Q: What does rVV10 give for Sn2PtS4Se2 (P3m1) (constrained to the Ti2PtS4Se2 lattice) (remark: doubtful: the gap is so narrow that the bands may be crossed or inverted)?
A: The calculated minimum direct band gap is 0.905 eV.

Q: What does r2SCAN+rVV10 give for AgAl3Bi2Te2 (P-4m2)?
A: The calculated minimum direct band gap is 0.420 eV.

Task: estimate the HSE result for CoRu7 (Fm-3m).
Answer: bulk modulus 346 GPa

Q: What does GGA-PBEsol give for SrCa3Pb6Ga2 (R3m) (on the lattice of SrCa3Mg6Ga2)?
A: The lowest ω_opt(Γ) (< 0 if imaginary) is -38.11 cm-1.

Q: What does TM give for Bi2O2Te (I4/mmm) ((001) in-plane biaxial strain of -1.6%)?
A: The electronic DOS in a window of about ±0.2 eV centered on the Fermi energy is 0.051 states/eV per atom, the total energy per atom referenced to zero strain is 6.077 meV atom⁻¹ and the average of the two in-plane principal stresses (tension taken as positive) is -2.872 GPa.

Task: estimate the SevenNet-l3i5 (machine-learned potential) result for Li2SnGeSe2S2 (Cm) (remark: doubtful: the cell and its end members may not have kept one structure).
Answer: Li2SnGeS4–Li2SnGeSe4 mixing energy (Cm endmembers as reference) 0.259 meV atom⁻¹

Q: What does r²SCAN give for YScC (P2/m)?
A: The atomic volume is 20.5 Å^3/atom.

Task: estimate the PET-OMat-S (machine-learned potential) result for LaAlTe2 (Pm) (-1.2% [001] uniaxial strain) (remark: without LO-TO splitting).
Answer: maximum zone-center phonon frequency (no LO-TO splitting) 272 cm-1

Task: estimate the GGA-PBEsol result for YLuZr (P3m1).
Answer: bulk modulus 56 GPa

Task: estimate the r2SCAN+rVV10 result for Sn2TiS3Se3 (P3m1) (at 1 GPa).
Answer: lowest ω_opt(Γ) (< 0 if imaginary) 24.38 cm-1

Task: estimate the HSE03+SOC result for K5AuO2Se (P4/mmm).
Answer: C13 15.33 GPa, C33 65.17 GPa, C44 8.15 GPa, isotropic Poisson ratio (VRH) 0.295, isotropic aggregate VP 3.592 km s⁻¹ and isotropic aggregate VS 1.936 km s⁻¹

Q: What does GGA-PBEsol give for InAl3N3Sb (P3m1) (remark: without LO-TO splitting)?
A: The maximum zone-center phonon frequency (no LO-TO splitting) is 743 cm-1.

Q: What does r²SCAN give for B3NP2 (Imm2) (-3% [010] uniaxial strain)?
A: The total energy per atom referenced to zero strain is 14.65 meV atom⁻¹ and the uniaxial stress (tension positive) is -16.42 GPa.

Q: What does HSE give for V2CuS4 (Imm2) (pressurized to 10 GPa)?
A: The atomic volume is 14.8 Å^3/atom.

Q: What does HSEsol give for Pd4Au (Immm) ((010) in-plane biaxial strain of +1%)?
A: The calculated bandgap is 0.00 eV.

Task: estimate the PET-OMAD-S (machine-learned potential) result for Na4Pt2S2TeSe (Cm).
Answer: lowest ω_opt(Γ) (< 0 if imaginary) -77.94 cm-1

Task: estimate the rVV10 result for Sn2S3Te (P-3m1).
Answer: highest zone-center phonon frequency of the computed cell 276.8 cm-1

Q: What does GGA-PBEsol give for SrNbIr2Al (I-4m2)?
A: The lowest ω_opt(Γ) (< 0 if imaginary) is 117.5 cm-1, the phonon contribution to the basal-plane electrical resistivity at 300 K is 55.29 uOhm cm, the phonon contribution to the c-axis resistivity at 300 K is 60.65 uOhm cm, the e-ph coupling constant is 0.474 and the electron MFP at 300 K is 3.401 nm.

Q: What does r2SCAN+D3(BJ) give for MgHfSiO5 (Cc)?
A: The average electron effective mass is 0.58 m0.

Task: estimate the GFN1-xTB (tight binding) result for Ga3Al2As3P2 (Cm).
Answer: atomic volume 22.5 Å^3/atom

Q: What does PET-MAD-S 1.6 (machine-learned potential) give for Ag2Te2Se (C2/m)?
A: The formation energy per atom is -0.02 eV/atom.

Q: What does HSE06+D3 give for SiH3I (Pmn21) (pressurized to 3 GPa) (remark: without LO-TO splitting)?
A: The maximum zone-center phonon frequency (no LO-TO splitting) is 2292 cm-1.

Task: estimate the r²SCAN result for KRb3Ag4Se4 (I4mm) (+1.8% shear strain between [001] and [110]).
Answer: lowest ω_opt(Γ) (< 0 if imaginary) 29.84 cm-1

Task: estimate the HSE result for HgCu4 (I4/m) (+2% [110] uniaxial strain) (remark: without LO-TO splitting).
Answer: maximum zone-center phonon frequency (no LO-TO splitting) 181 cm-1